Simulation summary

Within PBEsol on rescaled r2SCAN geometries (VASP), substitutional In solute on the Si site at a coherent (111) twin boundary in Si (silicon) (Fd-3m) (charge q = -1, vs. the same site in the bulk crystal) (remark: not checked against measurements) is found to have a relative energy of the site with local hexagonal stacking at a distance of 1.2 Å from the middle of the fault of -0.065 eV and an E_site at d = 2.0 Å from the fault center (cubic layer) of -0.028 eV.